At the DFT (PBEsol) level, polar orthorhombic (Pca21) Hf0.75Zr0.25O2 with Ti on 6.25% of the cation sites (stress-free, one quasi-random Hf23Zr7Ti2O64 cell, uniform polarization reversal with the polar and spacer layers swapping roles) (remark: not checked against measurements) shows an energy of the polarization-reversed state with respect to the starting state, for a fixed dopant arrangement of -1.1 meV per formula unit and a half of the polarisation reversal 2P_s along the c-axis of 54.4 μC/cm2.
According to DFT (r2SCAN), Pca2₁ Hf0.25Zr0.75O2 with 3.12% Ti on the cation sites (mechanically free, single SQS configuration Zr24Hf7TiO64, uniform polarization flip, spacer layers turn polar and polar layers turn into spacers) (remark: not checked against measurements) has an energy of the polarization-reversed state with respect to the starting state, for a fixed dopant arrangement of 0.9 meV per formula unit and a half of the polarisation reversal 2P_s along the c-axis of 50.8 μC/cm2.
At the r2SCAN+rVV10 level, polar orthorhombic (Pca21) HfO2 with Ce on 6.25% of the cation sites ((001) film at +3% biaxial strain, one quasi-random Hf30Ce2O64 cell, uniform polarization reversal through the tetragonal structure) (remark: not checked against measurements; the tetragonal structure is no minimum here, so the path may pass by others) shows an energy of the polarization-reversed state with respect to the starting state, for a fixed dopant arrangement of 3.4 meV per formula unit and a half of the polarisation reversal 2P_s along the c-axis of 39.4 μC/cm2.
According to DFT-LDA, HfO2:La (Pca2₁, La on 6.25% of cation sites, 1.56% of O sites vacant for charge balance), dopants filling adjacent (010) cation planes in turn (stress-free conditions, Hf30La2O63 computational cell, concerted polarization reversal of the whole cell via the tetragonal state) (remark: not checked against measurements; the tetragonal structure is distorted) has an energy of the polarization-reversed state with respect to the starting state, for a fixed dopant arrangement of 24.9 meV per formula unit and a half of the polarisation reversal 2P_s along the c-axis of 51.0 μC/cm2.
According to DFT (r2SCAN), polar Pca2₁ ZrO2 with cation-site fractions of 6.25% Sr and 12.5% Ta (mechanically free, single SQS configuration Zr26Ta4Sr2O64, uniform polarization flip, spacer layers turn polar and polar layers turn into spacers) (remark: not checked against measurements) has an energy of the polarization-reversed state with respect to the starting state, for a fixed dopant arrangement of 4.7 meV per formula unit and a half of the polarisation reversal 2P_s along the c-axis of 44.1 μC/cm2.
At the DFT (r2SCAN) level, polar orthorhombic (Pca21) HfO2 with Sc on 3.12% of the cation sites and P on 3.12% of the cation sites (stress-free, one quasi-random Hf30ScPO64 cell, uniform polarization reversal with the polar and spacer layers swapping roles) (remark: not checked against measurements) shows an energy of the polarization-reversed state with respect to the starting state, for a fixed dopant arrangement of -3.7 meV per formula unit and a half of the polarisation reversal 2P_s along the c-axis of 46.6 μC/cm2.